## amorphous oxide with a metal composition of In:Ga:Zn = 1:3:6, In atom (neighbours O at 2.03, 2.06, 2.10 and 2.13 Å; nearest metal Zn at 2.96 Å; 4.64 Å from the defect) at an O vacancy holding one H (charge 0; as H on metal; the missing O was bonded to 1 Ga and 3 Zn; nearest metals Zn at 1.6 Å, Ga at 1.8 Å, Zn at 2.2 Å, Zn at 2.7 Å and Zn at 3.5 Å)
HSE06 on r2SCAN geometries results
remark: a learned potential made the glass; this form is never the stable one in HSE06
N_s↑ − N_s↓ in the atom's PAW sphere: 0.006 electrons
p-orbital spin population in the atom's PAW sphere: 0.003 electrons
d-projected spin population within the atomic PAW sphere: 0.000 electrons

## a-InGaZnO4 obtained at a quenching rate of 270 K ps⁻¹, In atom (neighbours O at 2.07, 2.13, 2.16, 2.21, 2.33 and 2.34 Å; nearest metal In at 3.03 Å; 5.02 Å from the defect) at an O vacancy holding one H (charge 0; as H on metal; the missing O was bonded to 1 In, 1 Ga and 2 Zn; nearest metals Ga at 1.8 Å, Zn at 1.9 Å, Zn at 2.2 Å, In at 2.4 Å and Zn at 3.4 Å)
r2SCAN results
remark: a learned potential made the glass; it may ionize in a larger cell; this form is never the stable one in HSE06
N_s↑ − N_s↓ in the atom's PAW sphere: 0.003 electrons
p-orbital spin population in the atom's PAW sphere: 0.000 electrons
d-projected spin population within the atomic PAW sphere: 0.000 electrons

## amorphous In-Ga-Zn oxide (In:Ga:Zn = 2:3:1), O atom (neighbours Ga at 1.82 Å (which has 3 O), Zn at 2.00 Å (4 O), In at 2.11 Å (5 O); 2.86 Å from the defect) at an O vacancy holding one H (charge 0; as H on metal; the missing O was bonded to 1 In, 2 Ga and 1 Zn; nearest metals Ga at 1.9 Å, Zn at 2.1 Å, Ga at 2.5 Å, In at 2.7 Å and Ga at 3.3 Å)
HSE06 on r2SCAN geometries results
remark: a learned potential made the glass; it may ionize in a larger cell; this form is never the stable one in HSE06
N_s↑ − N_s↓ in the atom's PAW sphere: 0.006 electrons
p-orbital spin population in the atom's PAW sphere: 0.034 electrons

## amorphous Ga-Zn oxide (Ga:Zn = 5:1), Ga atom (neighbours O at 1.81, 1.84, 1.86 and 1.86 Å; nearest metal Ga at 2.99 Å; 4.68 Å from the defect) at an O vacancy holding one H (charge 0; as H on metal; the missing O was bonded to 3 Ga; nearest metals Ga at 2.0 Å, Ga at 2.0 Å, Ga at 2.1 Å, Ga at 3.2 Å and Ga at 3.4 Å)
HSE06 on r2SCAN geometries results
remark: a learned potential made the glass; it may ionize in a larger cell; this form is never the stable one in HSE06
N_s↑ − N_s↓ in the atom's PAW sphere: 0.009 electrons
p-orbital spin population in the atom's PAW sphere: 0.004 electrons
d-projected spin population within the atomic PAW sphere: 0.001 electrons

## gallium zinc oxide (amorphous, 2 Ga per 1 Zn), Zn atom (neighbours O at 1.89, 1.93 and 1.96 Å; nearest metal Zn at 2.90 Å; 2.07 Å from the defect) at an O vacancy (charge +1; the missing O was bonded to 2 Ga and 1 Zn; nearest metals Ga at 1.7 Å, Ga at 1.7 Å, Zn at 2.1 Å, Zn at 3.6 Å and Zn at 3.8 Å)
r2SCAN results
remark: a learned potential made the glass; this form is never the stable one in HSE06
N_s↑ − N_s↓ in the atom's PAW sphere: -0.001 electrons
p-orbital spin population in the atom's PAW sphere: 0.007 electrons
d-projected spin population within the atomic PAW sphere: 0.013 electrons

## gallium zinc oxide (amorphous, 1 Ga per 2 Zn), Ga atom (neighbours O at 1.86, 1.88, 1.88 and 1.92 Å; nearest metal Zn at 2.80 Å; 4.9 Å from the defect) at an O vacancy holding one H (charge 0; as H on metal; the missing O was bonded to 3 Ga; nearest metals Ga at 1.7 Å, Ga at 1.9 Å, Ga at 2.3 Å, Zn at 3.4 Å and Zn at 3.7 Å)
HSE06 on r2SCAN geometries results
remark: a learned potential made the glass; it may ionize in a larger cell; this form is never the stable one in HSE06
N_s↑ − N_s↓ in the atom's PAW sphere: 0.009 electrons
p-orbital spin population in the atom's PAW sphere: 0.005 electrons
d-projected spin population within the atomic PAW sphere: 0.001 electrons